Simulation summary

When the reaction Ru(tmm)* + O* → Ru* + CH2C(CH2)CH2O* on Ru(10-15) (tmm: trimethylenemethane) is calculated with RPBE//rev-vdW-DF2 (remark: only an estimate, as no saddle converged), the ETS − EIS, with the reactants adsorbed separately as the initial state is 2.48 eV.
We ran r²SCAN+rVV10//rev-vdW-DF2 on acac* + NH₃* → Hacac* + NH₂* on Mo(321) (Hacac: acetylacetone (enol), acac: acetylacetonate) (remark: the same calculation in rev-vdW-DF2 missed its lab check) and found that its ETS − EIS, with the reactants adsorbed separately as the initial state is 0.88 eV.